First-principles data

We ran vdW-DF-C09 on HCrO₂ (space group No. 9) and found that its computed widest gap near the Fermi level is 1.427 eV and its computed gap between filled and empty levels is 1.427 eV. Experiment gives HCrO2 (phase not stated) an optical gap of 3.0 eV (n-type inner layer of passive film on Cr, pH 8.5 buffer, photocurrent spectroscopy). When CuYSrSeTe₂ (space group No. 63) is calculated with RS-DDH, the computed widest gap near the Fermi level is 1.473 eV and the computed gap between filled and empty levels is 1.473 eV.